| Formula | Case | Method | Remark | Reaction energy (from the separated reactants to the adsorbed products) [eV] |
|---|---|---|---|---|
| pristine amorphous HfO2 | reaction Ru(dmbd)(CO)3 → RuC9H10O3* (in which its C bonds to the surface's O; Ru(dmbd)(CO)3 = tricarbonyl(2,3-dimethylbutadiene)ruthenium), slab cell with a surface area of 1.19 nm² | rev-vdW-DF2//r²SCAN+rVV10 | not checked against measurements; one patch of a glass that a learned potential made | -1.19 |